1. FeAsP in P2₁/c, No. 14, for T = 300 K: DFT (r2SCAN) 50% thermal conductivity accumulation frequency 111 cm^-1, 90% thermal conductivity accumulation frequency 220 cm^-1
2. BaSb₂B₂O₇ in R32, No. 155, conduction-band electrons: HSE06 + spin-orbit coupling Seebeck coefficient S at T = 300 K and doping concentration 1e+18 cm⁻³ -588 uV/K, Seebeck coefficient S at T = 300 K and doping concentration 1e+19 cm⁻³ -390 uV/K, Seebeck coefficient S at T = 300 K and doping concentration 1e+20 cm⁻³ -192 uV/K, Seebeck coefficient S at T = 300 K and doping concentration 1e+21 cm⁻³ -36 uV/K
3. CeS2 in Pnma, at 600 K: DFT (r2SCAN) 50% thermal conductivity accumulation frequency at 100 nm grain size 60 cm^-1, 90% thermal conductivity accumulation frequency at 100 nm grain size 133 cm^-1
4. NbSeBr₃ in P2/c, No. 13: r²SCAN+rVV10 and r²SCAN effective longitudinal optical phonon frequency 20 meV
5. Hf₅Al₂C₃ in R3̄m, No. 166: DFT (r2SCAN) ω_max 669 cm^-1, average phonon wavenumber 292 cm^-1, Debye temperature θ_D from the average phonon frequency 560 K, largest phonon band gap 171 cm^-1, ZPVE 54.2 meV per atom, gravimetric heat capacity at constant volume (298 K) 0.208 J/(g K)
6. LiUO3 in R3c: r²SCAN+U and HSE06 strongest IR peak position 440 cm^-1, intensity of the strongest IR band 1790 km/mol, total IR intensity 6190 km/mol, highest polar longitudinal optical phonon frequency 742 cm^-1
7. ordered Ba₀.₅Sr₀.₅ZnOTe in P3m1, No. 156: DFT (r2SCAN) (remark: signs depend on the cell's orientation) second harmonic generation (SHG) coefficient d33 6.92 pm/V, second harmonic generation (SHG) coefficient d22 -1.86 pm/V, second harmonic generation (SHG) coefficient d31 0.68 pm/V
8. Ca₄BiAsO in I4mm, No. 107: DFT (r2SCAN) stiffness coefficient c11 111 GPa, stiffness coefficient c12 28.4 GPa, stiffness coefficient c13 25.0 GPa, stiffness coefficient c33 87.0 GPa, stiffness coefficient c44 34.3 GPa, stiffness coefficient c66 43.1 GPa